{"compound": "zinc blende GeSi", "system": "substitutional K on the Si site (K_Si)", "method": "HSE06", "remark": "a charge may not be stable; a further charge may be stable", "minimum stable charge state [e]": -1}
{"compound": "amorphous In-Zn-O with In:Zn = 1:3", "system": "O atom (neighbours Zn at 1.91 Å (which has 4 O), Zn at 1.91 Å (4 O), Zn at 1.94 Å (4 O), Zn at 2.05 Å (5 O)), pristine structure from quench run 4, 1 eV line broadening, absolute energy scale set by the measured peak of ZnO", "method": "r2SCAN with half a core hole", "remark": "not checked against measurements; a learned potential made the glass", "oxygen K-edge photoabsorption cross section at peak 1 of 2 [Mb]": 1.29, "oxygen K-edge photoabsorption cross section at peak 2 of 2 [Mb]": 0.61}
{"compound": "the aqueous cleavage of the Si-H bond of SiF3-H by OH⁻", "system": "3 further explicit waters, etchant at 1 mol/L, associative path", "method": "ωB97M-V/C-PCM//B3LYP-D4", "remark": "this method missed its lab check; no saddle was found, so a constrained structure stands in for it", "relative Gibbs energy of TS1 (Si-O bond forming and H transfer, 25 °C, separated reactants taken as zero) [kJ/mol]": 36.7}
{"compound": "low-density amorphous structure of InGaZnO₄ at 5.24 grams per cubic centimetre", "system": "O atom (bonded to 1 In and 2 Ga; 2.55 Å from the defect) at an O vacancy holding one H (charge -1; as H on metal; the missing O was bonded to 1 In, 1 Ga and 1 Zn; nearest metals Zn at 1.5 Å, Ga at 1.9 Å, In at 2.2 Å, Zn at 2.7 Å and In at 3.1 Å)", "method": "HSE06 on r2SCAN geometries", "remark": "such values missed their lab check; a learned potential made the glass; metals trap two of the electrons, and in HSE06 such forms are almost never as stable as charge +1", "¹⁷O C_Q [MHz]": 5.82}
{"compound": "dissociative electron attachment to gas-phase GaH₃(AsH₃) producing GaH₃⁻ and AsH₃", "method": "ωB97M-V//ωB97X-D3(BJ)", "remark": "not checked against measurements", "reaction threshold energy from thermochemistry at 0 K [eV]": 0.08}
{"compound": "a-Al₂O₃ with a surface OH coverage of 7.2 per nm²", "system": "reaction OctSH → C8H17S* + H* (by S-H scission; OctSH = 1-octanethiol), cell footprint 2.22 nm²", "method": "ωB97M-V//r2SCAN+rVV10", "remark": "not checked against measurements; one patch of a glass that a learned potential made; the slab has a lower form", "final-state energy with products adsorbed, relative to reactants at infinite separation [eV]": -0.74}
{"compound": "an isolated pair of neutral Si and Co atoms", "system": "lowest electronic state found, head-on collision, by centre-of-mass energy", "method": "scalar-relativistic CCSD(T)", "remark": "not checked against measurements", "closest-approach distance at 1 eV [Å]": 1.578, "closest-approach distance at 3 eV [Å]": 1.500, "closest-approach distance at 10 eV [Å]": 1.326, "closest-approach distance at 30 eV [Å]": 1.112, "closest-approach distance at 100 eV [Å]": 0.878, "closest-approach distance at 300 eV [Å]": 0.672}
{"compound": "interstitial O₂ molecule in amorphous In-Ga-Zn oxide (In:Ga:Zn = 1:3:6)", "system": "charge -1, as a superoxide ion, with O bonded to Ga at 2.17 Å, Ga at 2.29 Å, and O bonded to Zn at 2.01 Å", "method": "r2SCAN", "remark": "a learned potential made the glass", "O–O bond length [Å]": 1.327, "highest local vibrational mode frequency of the defect (harmonic, frozen host) [cm⁻¹]": 1156, "average partial charge of that oxygen from Bader analysis [e]": -0.42}
{"compound": "amorphous form of Ga₂O₃", "system": "Ga atom (neighbours O at 1.82, 1.83, 1.88 and 1.96 Å; nearest metal Ga at 3.16 Å; 2.49 Å from the defect) at interstitial H (charge +1; as a hydroxyl; nearest metals Ga at 2.5 Å, Ga at 2.7 Å, Ga at 2.8 Å, Ga at 2.8 Å and Ga at 2.8 Å)", "method": "LAK on r2SCAN geometries", "remark": "such values missed their lab check; a learned potential made the glass", "C_Q (e²qQ/h) of ⁷¹Ga [MHz]": 23.6, "quadrupole asymmetry parameter η": 0.83}
{"compound": "B–O bond scission by HCl(aq) in the B(OH)₂-OSi(OH)₃ cluster model of borosilicate glass", "system": "3 additional explicit water molecules, 1 M preassociated etchant, direct pathway without an adduct, not the lowest pathway found", "method": "r2SCAN-D4/SMD//B3LYP-D4", "remark": "this method missed its lab check", "free energy of activation ΔG_act (25 °C, max. rise from reactants or any prior minimum) [kJ/mol]": 98.9}
{"compound": "bare W(110)", "system": "inhibitor layer of methoxytrimethylsilane (bound by SiMe3(OMe) → SiC4H11O* + ½ H2), 1.48 nm² cell", "method": "r2SCAN+rVV10", "remark": "this method missed its lab check on layers' densities and losses; a molecule has in effect broken", "stepwise reaction energy per added molecule for a coverage increase from 1.3 to 2 molecules/nm² [eV]": -1.69, "stepwise reaction energy per added molecule for a coverage increase from 2 to 2.7 molecules/nm² [eV]": -0.69, "stepwise reaction energy per added molecule for a coverage increase from 2.7 to 3.4 molecules/nm² [eV]": 1.07}
{"compound": "clean Cu(100) single-crystal surface", "system": "ordered monolayer of the alkyne C6H10 (R-C≡CH → RCC* + ½ H2, R = butyl), coverage 4.51 molecules nm⁻², 2 per surface cell", "method": "BEEF-vdW on rev-vdW-DF2 geometries", "remark": "this kind of calculation missed its lab check; such changes were mostly too negative", "Φ_coated − Φ_uncoated [eV]": -1.60}
{"compound": "adlayer of CoCp on Al/Co-terminated CoAl(110)", "system": "1.6 nm² of surface per periodic cell", "method": "rev-vdW-DF2", "remark": "a forced packing, past saturation; the program warned about an electronic state", "work function at a coverage of 5.0 per nm² [eV]": 4.30, "mean net charge per adsorbate from Bader analysis, coverage 5.0 per nm² [e]": -0.55}
{"compound": "As in place of one Ti atom 2.2 Å below the TiN(100) surface", "method": "rev-vdW-DF2", "As height above the topmost atoms of the clean surface [Å]": -2.07, "off-site relaxation distance of arsenic [Å]": 0.13, "minimum As–N interatomic distance [Å]": 2.04, "net Bader charge of As [e]": 1.45, "maximal displacement magnitude among host atoms [Å]": 0.08}
{"compound": "clean (010) surface of orthorhombic NiSi (Pnma, b < a and b < c)", "system": "reaction RuO4 → RuO3* + O*, cell footprint 1.13 nm²", "method": "r2SCAN+rVV10", "remark": "not checked against measurements; a structure isn't fully relaxed; other bonds change too; the slab has a lower form", "reaction energy before product desorption, relative to the separated reactants, with the surface annealed [eV]": -9.37}
{"compound": "ZrO₂:Ni (Pca2₁, 3.12% cation-site substitution, 1.56% of O sites vacant for charge balance)", "system": "unstressed, disorder represented by a single Zr₃₁NiO₆₃ quasirandom cell", "method": "r2SCAN", "remark": "not checked against measurements", "lattice constant a [Å]": 5.283, "lattice parameter b [Å]": 5.069, "c lattice parameter [Å]": 5.107}